DFT results

Task: estimate the Boltzmann equation in r2SCAN result for lanthanum oxyorthosilicate in P2<sub>1</sub>/c, No. 14.
Answer: relative coherence contribution to the lattice thermal conductivity at 300 K (BTE, r2SCAN) 15.45 %, κ<sub>L</sub> anisotropy (max/min) at 300 K from the r²SCAN phonon BTE 1.37, lattice thermal conductivity along the least conductive direction at 300 K (r2SCAN) 2.60 W m-1 K-1, ⟨Γ/ω⟩ (phonon BTE, r2SCAN, 300 K) 2.59 % and Tr(κ<sub>L</sub>)/3 at 300 K from DFT (r2SCAN) and the Boltzmann transport equation 3.09 W m-1 K-1

Q: What does HSE06 give for AlKSn<sub>5</sub> in C2, No. 5?
A: The calculated bandgap is 0.74 eV.

Q: What does r2SCAN give for AgCdMg<sub>4</sub>PtRh in P4/mmm, No. 123?
A: The magnetic moment is 0.00 μB/atom.

Task: estimate the r2SCAN result for Al<sub>6</sub>ScY in P4/mmm, No. 123.
Answer: formation energy per atom -0.45 eV/atom

Task: estimate the HSE06 result for GaGeSe in P-3m1.
Answer: HSE06 minimum same-k energy spacing from the lowest conduction band to the next near the conduction band minimum (up to 5 eV) 1.05 eV and average in-plane electron effective mass (HSE06) 0.14 mₑ

Task: estimate the r2SCAN result for AgCa<sub>2</sub>N in P2<sub>1</sub>/m, No. 11.
Answer: formation energy per atom -0.71 eV/atom

Task: estimate the r2SCAN result for the (0001) surface of TaMo2 in P-3m1.
Answer: surface energy 3.25 J/m2

Q: What does r2SCAN give for N<sub>3</sub>VZn<sub>2</sub> in Imm2, No. 44?
A: The calculated density is 5.43 g cm⁻³, the E<sub>hull</sub> (compound itself excluded from the hull) is -123 meV atom⁻¹ and the cohesive energy of the solid is 4.26 eV/atom.

Q: What does strained cells' levels (r2SCAN, without spin-orbit coupling) give for GaSbTeZn in Pmc2<sub>1</sub>, No. 26 (temperature: 600, bands: hse06, carriers: electrons, doping: 19)?
A: The electron DP constant is 4.4 eV.

Q: What does r2SCAN+DMFT at 600 K give for NiO<sub>4</sub>SmSr in I4mm, No. 107 (double counting: following, bands: r2scan, kelvin: 600)?
A: The relative change in resistivity for a tenfold reduction in the assumed scattering rate is 33 % and the κ<sub>el</sub> (DMFT, PM phase, T = 600 K) is 5.4 W m-1 K-1.

Q: What does HSE06 give for CrLiNiO<sub>8</sub>P<sub>2</sub> in Cm, No. 8 (temperature: 300) (remark: without scattering by spins)?
A: The lattice contribution to the thermal conductivity at 300 K, maximum over all directions (Boltzmann transport, HSE06) is 9.53 W m-1 K-1, the average lattice thermal conductivity without isotope scattering at 300 K from the Boltzmann transport equation using HSE06 is 8.07 W m-1 K-1, the lattice thermal conductivity κ<sub>a</sub> at 300 K (Boltzmann transport, HSE06 hybrid functional) is 9.14 W m-1 K-1, the HSE06-BTE κ<sub>l</sub> ∥ b at 300 K is 8.91 W m-1 K-1 and the lattice part of the thermal conductivity parallel to c at 300 K (Boltzmann transport theory, HSE06 hybrid DFT) is 5.93 W m-1 K-1.

Task: estimate the r2SCAN result for B<sub>6</sub>ScVZr in P-6m2, No. 187.
Answer: K<sub>0</sub> 225 GPa

Task: estimate the r2SCAN+rVV10 result for BaS<sub>4</sub>SnSr<sub>2</sub> in Cm, No. 8.
Answer: calculated bandgap 1.54 eV

Q: What does Boltzmann equation in PET-MAD, on a structure that the potential relaxed and DFT didn't give for NiO<sub>2</sub>Pd in Pmmm, No. 47 (temperature: 300)?
A: The average phonon thermal conductivity at 300 K from Boltzmann transport with an ML potential is 108.42 W m-1 K-1, the lattice contribution to the thermal conductivity at 300 K, maximum over all directions (Boltzmann transport, machine-learnt potential) is 127.72 W m-1 K-1, the smallest eigenvalue of κ<sub>lat</sub> (ML potential, phonon BTE, T = 300 K) is 98.68 W m-1 K-1, the κ<sub>ph</sub> anisotropy ratio (max/min, 300 K, MLFF + BTE) is 1.29, the orientation-averaged phonon thermal conductivity at 300 K excluding phonon-isotope scattering (BTE with MLIP force constants) is 125.29 W m-1 K-1 and the mean relative phonon linewidth at 300 K (BTE, machine-learning potential) is 0.40 %.

Q: What does HSE06 give for FeSSe in P2<sub>1</sub>/c, No. 14?
A: The calculated E<sub>g</sub>^dir is 2.36 eV.

Task: estimate the r2SCAN result for molybdenum diboride in P6<sub>3</sub>/mmc, No. 194.
Answer: calculated density 6.84 g cm⁻³, cohesive energy of the solid 6.35 eV/atom and D(E<sub>F</sub>) 0.168 per eV per atom
Experimentally, MoB2 (phase not stated) has a density of 7.8 g/cm³ and a cohesive energy of 446.1 kcal/mol (derived from formation enthalpy at 298 K).

Q: What does Boltzmann transport with scattering in proportion to the density of states (r2SCAN's bands fitted to HSE06's, with spin-orbit coupling) give for titanium(IV) sulfide in Cmce, No. 64 (temperature: 600, bands: hse06)?
A: The undoped Seebeck coefficient at 600 K (scattering rate proportional to the DOS) is 360 μV/K.

Task: estimate the r2SCAN+rVV10 with the gap of HSE06, with independent particles result for kyawthuite (bismuth antimonate) in C2/c, No. 15.
Answer: optical constant k of the film at 193 nm 0.85 and 193 nm refractive index (RI) of the film 2.53

Q: What does r2SCAN+U give for Na<sub>2</sub>NiO<sub>4</sub>Ti in C2/c, No. 15?
A: The K<sub>0</sub> is 126 GPa.

Q: What does r2SCAN give for LiSr<sub>4</sub> in I4/mmm, No. 139?
A: The r2SCAN plasma frequency is 2.80 eV, the 300 K resistivity of 8-nm-wide square nanowires calculated with the r²SCAN functional is 47.5 μΩ-cm, the phonon contribution to the resistivity at 77 K (Ziman formula, r2SCAN meta-GGA) is 4.90 μΩ-cm, the Drude mean free time of electrons at 300 K from the r2SCAN functional is 26.4 fs, the temperature coefficient of resistivity (TCR) due to electron-phonon scattering at 300 K, calculated with r2SCAN is 0.347 % per K and the ratio of the largest to the smallest principal resistivity calculated with r2SCAN is 1.39.

Task: estimate the HSE06+D3 result for Al<sub>4</sub>Bi<sub>2</sub>InSb<sub>3</sub> in I-4m2, No. 119.
Answer: mean atomic volume 30.1 Å³ per atom

Q: What does r2SCAN+U give for Ba2Cu3O5 in Cmmm?
A: The mean atomic volume is 15.0 Å³ per atom.

Task: estimate the r2SCAN result for BBeGaO<sub>4</sub> in I2<sub>1</sub>2<sub>1</sub>2<sub>1</sub>, No. 24.
Answer: mean atomic volume 8.2 Å³ per atom

Task: estimate the r2SCAN+rVV10 result for Nd<sub>2</sub>SrTe<sub>4</sub> in P2/m, No. 10.
Answer: mean atomic volume 38.4 Å³ per atom